First-principles data

a free-standing (100) film of 6 cation layers cut from polar orthorhombic (Pca21) HfO2, polar axis c, with 2 H2O taken up on each face per 25 Å² cell by r2SCAN on r2SCAN+rVV10 geometries (remark: the same calculation in r2SCAN+rVV10 missed its lab check) => surface energy (mean of both faces, relative to the crystal and free H2O at 0 K) -0.10 J/m2, energy change from the bare film (per H2O taken up, negative if favorable) -1.421 eV
T-phase (P42/nmc) ZrO$_{2}$ (101) film with 8 layers of metal ions and vacuum on both sides, 3.6 x 3.6 x 5.2 Å reference cell for hkl, uncovered surfaces by r2SCAN on r2SCAN+rVV10 geometries (remark: not checked against measurements) => surface energy (mean of both faces) 1.24 J/m2, energy relative to the bulk monoclinic (P21/c) phase 299.6 meV per cation, energy of the crystal that it was cut from relative to the bulk monoclinic (P21/c) phase 79.8 meV per cation, magnitude of the difference between its faces' vacuum levels 0.00 eV
a free-standing (101) film of 6 cation layers cut from polar orthorhombic (Pca21) Hf0.5Zr0.5O2, polar axis c, Hf and Zr in alternate planes, 1×2 cell, with 1 × (O²⁻ added on the positive face and O²⁻ taken off on the negative face) per 74 Å² cell by PBEsol on r2SCAN+rVV10 geometries (remark: not checked against measurements) => surface energy (mean of both faces) 1.68 J/m2, energy relative to the bulk monoclinic (P21/c) phase 698.9 meV per cation, energy of the crystal that it was cut from relative to the bulk monoclinic (P21/c) phase 55.2 meV per cation, energy change from the bare film (per pair of charges put on the faces, negative if favorable) -1.060 eV, vacuum level at the polarization's positive face minus that at its negative face 0.53 eV